Computed values

crystal, symmetry, case, functional, volume [Å³/atom]
Al2AsSb, I-42d, +1.2% (001) biaxial strain, PET-MAD-S 1.6 (machine-learned potential), 26.4
Cu2WV, Cmmm, -, PBEsol, 12.9
BiAuS2, R-3m, -, PET-OMat-S (machine-learned potential), 29.6
Ba3InN, Pm-3m, -, MACE-MPA-0 (machine-learned potential), 36.5
ZnMg3O4, Pmmm, -1.2% (001) biaxial strain, vdW-DF2, 10.0
Al3NP2, Imm2, -, HSE06, 16.4
Pd2InAu, P4mm, -, r2SCAN, 17.0
MoHfP, P-62m, -, HSE12, 15.4